(101) surface of α-cristobalite SiO$_{2}$ with 4.9 Q³ silanols/nm², band of the antisymmetric Mo-Cl stretch of Cl bonded to Mo (the lower in wavenumber of 2 such; one mode per cell) at the reacting site after the step O-MoCl4* + SiH4 → O-MoHCl3* + SiH3Cl (earlier: MoCl5 binds at O-H and loses Cl as HCl), cell area 1.6 nm²
functional: r²SCAN+rVV10
remark: not checked against measurements; noisy force constants; the product may have lower forms; less sure, as it couples to atoms that were held
IR intensity per cell with the field normal to the surface: 0.0 km/mol

amorphous InGaZnO$_{4}$ with a surface OH density of 6.9 nm⁻², band of the Si-H stretch of SiH2 bonded to two O (the higher in wavenumber of 2 such; one mode per cell) at the reacting site after the step O-H* + O-SiH2(NHtBu)* → (O)2SiH2* + tBuNH2 (earlier: SiH2(NHtBu)2 binds at O-H and loses NHtBu as tBuNH2), cell area 1.2 nm²
functional: DFT (PBEsol)
remark: not checked against measurements; one small patch, and a learned potential made the glass; the product may have lower forms
IR intensity per cell with the field normal to the surface: 91 km/mol

clean Si(001)-2×1, band of the bend of GeH bonded to three Si (2 modes per cell) at the reacting site after the step H2O(g) → OH* + H* (at the two atoms of one dimer (bare Si and bare Ge)), 2.4 nm² cell
functional: DFT (PBEsol)
remark: not checked against measurements; the product may have lower forms; rough, from few k-points
IR band intensity per simulation cell (sum over both field directions parallel to the surface): 800 km/mol

(0001) surface of β-Si$_{3}$N$_{4}$ bearing 6.0 NH$_{2}$ and 6.0 NH per square nanometer, band of the C-C stretch of CH3 bonded to C (mixed with the N-C stretch of CH2 bonded to C and N; Si-N stretch of NH bonded to Hf and Si; the lower in wavenumber of 2 such; 2 modes per cell) at the reacting site after the step N-H* + Hf(NEtMe)4 → N-Hf(NEtMe)3* + HNEtMe, cell area 1.5 nm²
functional: DFT (PBEsol)
remark: not checked against measurements; the product may have lower forms
IR intensity per cell with the field normal to the surface: 17 km/mol

adsorbate-free Mo(110), band of the in-plane vibration of H bonded to three Mo (the higher in wavenumber of 2 such; one mode per cell) at the reacting site before the step NMe2* + H* → HNMe2 (earlier: HNMe2 dissociates at a bond to H), cell area 1.1 nm²
functional: rev-vdW-DF2
remark: not checked against measurements
IR intensity per cell with the field normal to the surface: 0.0 km/mol

hydroxylated m-HfO$_{2}$(-111) surface (OH coverage: 2.3 nm⁻² terminal, 2.3 nm⁻² bridging), band of the symmetric C-H stretch of CH2 bonded to two C (mixed with the symmetric C-H stretch of CH3 bonded to C; one mode per cell) at the reacting site after the step O-H* + Si(nPr)Cl3 → O-Si(nPr)Cl2* + HCl, cell area 1.3 nm²
functional: rev-vdW-DF2
remark: not checked against measurements; the product may have lower forms
IR intensity per cell with the field normal to the surface: 29 km/mol

(111)-oriented bixbyite Y$_{2}$O$_{3}$ with a hydroxylated surface (bridging OH: 3.1 nm⁻²), band of the O-H stretch of OH bonded to three Y (one mode per cell) at the reacting site before the step O-H* + SiMe3(NMe2) → O-SiMe3* + HNMe2, cell area 1.9 nm²
functional: r²SCAN+rVV10
remark: not checked against measurements
IR intensity per cell with the field normal to the surface: 6.1 km/mol

clean MgO(100) slab, band of the rock of CH3 bonded to Si (mixed with the antisymmetric Si-C stretch of CH3 bonded to Si; the 2nd highest in wavenumber of 3 such; one mode per cell) at the reacting site after the step SiMe3(NMe2) → SiMe3* + NMe2*, cell area 1.4 nm²
functional: rev-vdW-DF2
remark: not checked against measurements; the product may have lower forms
IR intensity per cell with the field normal to the surface: 0.0 km/mol

adsorbate-free Ir(111), band of the twist of CH2 bonded to C and Ir (mixed with the rock of CH3 bonded to C; one mode per cell) at the reacting site after the step ZnEt* → Zn* + Et* (earlier: ZnEt2 dissociates at its bond to Et), cell area 1.0 nm²
functional: r²SCAN+rVV10
remark: not checked against measurements; noisy force constants; the product may have lower forms
IR intensity per cell with the field normal to the surface: 0.1 km/mol